Computed values

SiO2 (amorphous, 4.1 surface OH per nm²), Zr atom (in a molecule with no bond to the surface; bonded to 4 N) of intact adsorbed Zr(NEtMe)4, surface coverage 0.69 nm⁻²; r2SCAN on r2SCAN+rVV10 geometries (remark: one small patch, and a learned potential made the glass; the surface is metastable, as it has a lower form; at best metastable, as a reacted form is lower); Bader charge of Zr (ground state): 2.33 e; Bader charge of Zr (with the core hole, counting its charge): 2.23 e; adsorbate's gain of Bader electrons with the core hole (which overstates the charge transfer): 0.09
baddeleyite (ZrO2), beryllium on the zirconium site, q = -2; r2SCAN meta-GGA; Bader charge of Zr (mean over 2 atoms 3.9 Å from the defect's centre): 2.65 e
bare CoSi2(111), ending in a Si-Co-Si trilayer, Zr atom (in Cl3Zr; bonded to 3 Cl, and to 4 Si and 3 Co of the surface) of reacted ZrCl4 (split into Cl3Zr (on Co and Si) and Cl (on Co and Si)), coverage 0.91 per nm²; r2SCAN on r2SCAN+rVV10 geometries (remark: other products may be lower); Bader charge of Zr (ground state): 1.98 e; Bader charge of Zr (with the core hole, counting its charge): 1.58 e; adsorbate's gain of Bader electrons with the core hole (which overstates the charge transfer): 1.28
HfO2 (amorphous, 6.7 surface OH per nm²), Zr atom (bonded to 4 Cl, and to 2 O of the surface) of intact adsorbed ZrCl4, surface coverage 0.84 nm⁻²; r2SCAN on r2SCAN+rVV10 geometries (remark: one small patch, and a learned potential made the glass; a bond of the surface opens); Bader charge of Zr (ground state): 2.50 e; Bader charge of Zr (with the core hole, counting its charge): 2.46 e; adsorbate's gain of Bader electrons with the core hole (which overstates the charge transfer): 0.43
pair of Pt(111) electrodes separated by amorphous ZrO2, Zr atom (bonded to 4 O at 1.93 to 2.14 Å and 2 Pt at 2.78 to 2.93 Å; 2.3 Å into the amorphous ZrO2 from the electrode's outer plane) in a stack; r2SCAN meta-GGA (remark: one small model of the interface); Bader charge of Zr (ground state): 2.51 e; gain of electrons on the atom with a core hole (in the bands within about 1 eV of the Fermi level): 0.14
HfZrO4 (Pc, monoclinic), complex formed by fluorine on the oxygen site and a vacant oxygen site, polar orthorhombic phase, Hf and Zr in alternate (001) planes, charge -3, on the O site with 2 Hf at 2.04 to 2.13 Å and 1 Zr at 2.17 Å and the O site with 2 Zr at 2.04 to 2.16 Å and 1 Hf at 2.13 Å, atom: Zr with 5 O at 2.21 to 2.75 Å, 1 F at 2.23 Å and 1 Zr at 3.04 Å, 1.7 Å from the defect; r2SCAN meta-GGA; Bader charge of Zr (ground state): 1.37 e; change in the Bader charge of Zr (from the perfect crystal): -1.30 e
orthorhombic-phase Hf0.5Zr0.5O2 with TiN(111) top and bottom electrodes and 5.6 O atoms added per nm², Zr atom (bonded to 6 O at 1.99 to 2.35 Å; 2.9 Å into the orthorhombic Hf0.5Zr0.5O2 from the electrode's outer plane that the polarization points away from) in a stack; r2SCAN meta-GGA (remark: one small model of the interface; the oxide has a head-to-head domain wall); Bader charge of Zr (ground state): 2.63 e
TiN (Fm-3m, cubic), zirconium on a titanium site at a coherent twin boundary on (111) passing through the cation plane; r2SCAN meta-GGA; Bader charge of Zr (on the site nearest the fault plane): 1.91 e; distance from Zr to its nearest atom (on the site nearest the fault plane): 2.213 Å; Bader charge of Zr (far from the fault): 2.08 e; distance from Zr to its nearest atom (far from the fault): 2.182 Å; relaxation volume (far from the fault): 5.8 Å³
InAs (F-43m, cubic), Zr substituting for In at the (110) antiphase boundary, after shear displacement parallel to the boundary plane, starting from the ideal structure, defect charge q = +1; r2SCAN meta-GGA; Bader charge of Zr (on the site nearest the fault plane): 1.62 e; distance from Zr to its nearest atom (on the site nearest the fault plane): 2.579 Å; Bader charge of Zr (far from the fault): 1.78 e; distance from Zr to its nearest atom (far from the fault): 2.615 Å
Zr adatom on free-standing graphene with a 21.8° tilt grain boundary of pentagon-heptagon pairs, at its landing site; r2SCAN+rVV10; Bader charge of Zr: 1.40 e; shortest Zr-C distance: 2.33 Å
ZrSiO4 (I41/amd), interstitial H, charge -1, atom: Zr with 8 O at 2.13 to 2.29 Å, 4.1 Å from the defect; r2SCAN meta-GGA; Bader charge of Zr (ground state): 2.74 e; change in the Bader charge of Zr (from the perfect crystal): -0.01 e
slab of orthorhombic Hf0.5Zr0.5O2 between the (001) faces of two tungsten electrodes, Zr atom (bonded to 7 O at 2.04 to 2.23 Å; 5.1 Å into the orthorhombic Hf0.5Zr0.5O2 from the electrode's outer plane that the polarization points towards) in a stack; r2SCAN meta-GGA (remark: one small model of the interface); Bader charge of Zr (ground state): 2.66 e
beta-Si3N4 (0001) (clean surface), Zr atom (bonded to 4 Cl, and to 3 N of the surface) of intact adsorbed ZrCl4, surface coverage 0.67 nm⁻²; r2SCAN on r2SCAN+rVV10 geometries (remark: the surface is metastable, as it has a lower form; less sure, as electrons probably drifted into a level that the hole pulls down); Bader charge of Zr (with the core hole, counting its charge): 2.28 e; adsorbate's gain of Bader electrons with the core hole (which overstates the charge transfer): 0.73
Rh (Fm-3m, cubic), Zr substituting for Rh at the unstable stacking fault for 1/6[11-2] slip on (111); r2SCAN meta-GGA; Bader charge of Zr (on the site nearest the fault plane): 1.72 e; distance from Zr to its nearest atom (on the site nearest the fault plane): 2.663 Å; Bader charge of Zr (far from the fault): 1.72 e; distance from Zr to its nearest atom (far from the fault): 2.71 Å; relaxation volume (far from the fault): 6.2 Å³
GaAs (F-43m, cubic), Zr substituting for Ga at the (110) antiphase boundary, after shear displacement parallel to the boundary plane, starting from the ideal structure, defect charge q = +1; r2SCAN (VASP); Bader charge of Zr (on the site nearest the fault plane): 1.6 e; shortest Zr-As distance (on the site nearest the fault plane): 2.584 Å; displacement of Zr off its site (on the site nearest the fault plane): 0.96 Å; Bader charge of Zr (far from the fault): 1.7 e; shortest Zr-As distance (far from the fault): 2.592 Å; displacement of Zr off its site (far from the fault): 0.01 Å
TiN(001)/amorphous ZrO2/TiN(001), Zr atom (bonded to 8 O at 2.08 to 2.57 Å; 5.4 Å into the amorphous ZrO2 from the electrode's outer plane) in a stack; r2SCAN meta-GGA (remark: one small model of the interface; the stack has a lower, rebuilt form); Bader charge of Zr (ground state): 2.68 e